Computed values

[rev-vdW-DF2] Ga2Te5 in Cmc21, sheet, 2 layers (remark: doubtful): ionisation energy = 5.0 eV
[sX-LDA] (100) Ba2HfS2Se2 surface in I4/mmm, 12.3 Å film: ionisation energy = 4.9 eV
[PBEsol] (110) BiAsSe surface in Pnma, 8.7 Å film: ionisation energy = 4.5 eV
[PBEsol] CdCo2F6 in P-31m, (10-11) surface, 13.2 Å film: ionisation energy = 5.3 eV
[r2SCAN+D3(BJ)-ATM+SOC] SiSbSe3 in R-3, ultrathin sheet, 1 layer: ionisation energy = 5.6 eV
[HSE06] (11-20) AlGeO3 surface in P-31m, 9.7 Å film: ionisation energy = 8.6 eV
[r2SCAN+rVV10] (11-20) ordered Mg0.5Cd0.5S0.75Te0.25 surface in R3m, 6.3 Å film: ionisation energy = 5.9 eV
[rev-vdW-DF2] ZrSnS4 in C2/m, sheet, 2 layers: ionisation energy = 6.8 eV
[PBEsol] (010) SrCaZnAs2 surface in Cmc21, 8.2 Å film: ionisation energy = 2.6 eV
[HSE06@PBE] bismuth tellurochloride in P63mc, ultrathin sheet, 2 layers (remark: doubtful): ionisation energy = 5.5 eV
[HSE06] (100) SrBe2N2 surface in I4/mcm, 8.4 Å film: ionisation energy = 5.0 eV
[HSE06] (10-10) Sc2Zn2O5 surface in P-3m1, 8.3 Å film: ionisation energy = 6.7 eV
[r2SCAN+D3(BJ)] (100) LuBiO3 surface in Pnma, 9.1 Å film: ionisation energy = 5.7 eV
[LDA] Mg5CdS6, (010)-oriented film, about 11 Å thick ({110} on the underlying cubic axes), with Se for the outermost S: ionisation energy = 4.8 eV
[HSEsol] (110) Rb2VF2Cl4 surface in C2/m, 5.6 Å film: ionisation energy = 7.6 eV
[HSE06] (010) ordered In0.5Ga0.5Sb surface in Pmn21, 18.0 Å film: ionisation energy = 4.7 eV
[PBEsol] (110) Fr2NaFeCl6 surface in Fm-3m, 14.6 Å film: ionisation energy = 6.0 eV
[r2SCAN] (001) ordered Ga0.5Al0.5Cl2 surface in P21/c, 9.4 Å film: ionisation energy = 7.4 eV
[vdW-DF2] SrZnAsF, (100)-oriented film, about 8 Å thick: ionisation energy = 3.9 eV
[HSE06] (11-20) HgBiAs surface in P3m1, 10.2 Å film (remark: doubtful: this k-mesh is coarse for a metal): ionisation energy = 4.5 eV
[r2SCAN] SrO in P63/mmc, (10-11) surface, 11.9 Å film: ionisation energy = 4.6 eV
[r2SCAN+D3(BJ)-ATM] (100) rubidium tin trichloride surface in P21/m, 5.5 Å film: ionisation energy = 6.8 eV
[PBEsol] (010) Cd2ZnWO6 surface in P21/c, 5.5 Å film: ionisation energy = 6.5 eV
[HSE06+D3(BJ)] SbVS4 in C2/m, ultrathin sheet, 1 layer: ionisation energy = 6.8 eV